| Compound | System | Functional | Remark | Maxwellian EII rate coefficient at kT_e = 2 eV [m³/s] | Maxwellian EII rate coefficient at kT_e = 3 eV [m³/s] | Maxwellian EII rate coefficient at kT_e = 5 eV [m³/s] | Maxwellian EII rate coefficient at kT_e = 10 eV [m³/s] |
|---|---|---|---|---|---|---|---|
| gaseous TiOCl | name: chlorooxotitanium | binary-encounter-Bethe (BEB) theory on G0W0 levels//ωB97X-D3(BJ) | not checked against measurements | 2.7e-16 | 2.2e-15 | 1.4e-14 | 6.8e-14 |